## AgC₂N₂H₄S (No. 2)
r2SCAN+rVV10 results
rigidity modulus: 8.2 GPa
Young's modulus E: 22.1 GPa
negative ratio of transverse to axial strain: 0.35
mass density: 2.83 g/cm3
bulk modulus under hydrostatic loading: 21.5 GPa
universal elastic anisotropy index: 3.4

## C₁₃H₁₇N₃O₄ (No. 2)
r2SCAN+rVV10 results
nitrogen 2p occupation number per atom: 2.9
centroid of the occupied N 2p PDOS (E_VBM = 0): -5.98 eV

## Sn₂AlPt₇ (No. 139)
r2SCAN results
Drude plasma frequency: 5.07 eV
rms Fermi velocity ⟨v_F²⟩^(1/2): 5.97 ×10⁵ m/s
product of electrical resistivity ρ and carrier mean free path λ: 12.9 ×10⁻¹⁶ Ω m²
lowest free-carrier plasma energy: 4.32 eV
maximum plasma energy ħω_p: 5.40 eV
product of bulk resistivity and mean free path (ρ_0λ) along the optimal axis: 11.5 ×10⁻¹⁶ Ω m²

## Pd₂SrSbAs (No. 129)
r2SCAN results
interband imaginary permittivity ε″ at 0.5 eV: 71
interband imaginary permittivity ε″ at 0.75 eV: 53
interband imaginary permittivity ε″ at 1 eV: 34
interband imaginary permittivity ε″ at 1.25 eV: 30
interband imaginary permittivity ε″ at 1.5 eV: 16
interband imaginary permittivity ε″ at 2 eV: 7.9

## GaCu₄Ca (No. 187)
r2SCAN results
density of electronic states at ε_F: 0.34 per eV per atom

## Pa₂AgLiO₆ (No. 146)
HSE06 results
calculated E_g^dir: 4.54 eV
calculated E_g^SOC: 4.06 eV
calculated direct band gap with SOC: 4.35 eV

## Sn₃Pt₂IrY₃ (No. 189)
r2SCAN results
average interband ε₂ between 800 and 2500 nm: 12

## NiAl2TeO6 (C2/c)
HSE06 results
calculated E_g^dir: 3.96 eV
calculated E_g^SOC: 3.88 eV

## Nb₂Li₈O₉ (No. 2)
HSE06 results
calculated energy gap: 4.94 eV

## CrCoN₂ (No. 122)
r2SCAN results
logarithmic volume derivative of the magnetic moment: 1.13
bulk modulus under hydrostatic loading: 193 GPa

## La4Ge2N (Cmce)
r2SCAN results
germanium 4p occupation number per atom: 3.1
occupied Ge 4p band center relative to the Fermi level: -1.72 eV
nitrogen 2p occupation number per atom: 3.9
occupied N 2p band center relative to the Fermi level: -3.19 eV

## Ti2TaP2 (P4/mbm)
r2SCAN results
interband imaginary permittivity ε″ at 3 eV: 13
interband imaginary permittivity ε″ at 5 eV: 9.8

## Zn₃CuPd₁₂ (No. 123)
r2SCAN results
atomic volume: 14.4 Å³/atom

## AlIn₅Sc₆ (No. 65)
r2SCAN results
magnetic moment: 0.00 μ_B/atom

## Mo₄CuGd₂KO₁₆ (No. 15)
r2SCAN results
distance to the convex hull: 0.0 meV/atom
E_coh per atom: 5.84 eV/atom
mass density: 5.42 g/cm3

## UHSeI (No. 160)
r2SCAN+rVV10 results
conduction-band effective mass parallel to the ab plane: 1.6 m_0